Calculated properties

MACE-MPA-0 (machine-learned potential) gives tetragonal LaBeSbO in P4/nmm, #129 (remark: without LO-TO splitting) a top optical phonon of 470 cm-1.
DFT (PBEsol) predicts that SiGe in P3m1 (+2.4% biaxial strain in the (0001) plane) has a lowest optical phonon at the zone centre (negative if imaginary) of 63.52 cm⁻¹.